Computed values

[DFT (r2SCAN)] beta-Ga2O3, Rh incorporated on the Ga sublattice (Rh_Ga), charge-neutral, on the Ga(oct) sublattice: distance between Rh and its 4 nearest O neighbours = 2.03 angstrom, Rh–O bond-stretching force constant (4 nearest O neighbours) = 9.7 eV/Å², 5th to 6th shortest Rh–O interatomic distance = 2.07 angstrom, k_stretch(Rh–O) for the 5th–6th nearest O = 7.4 eV/Å²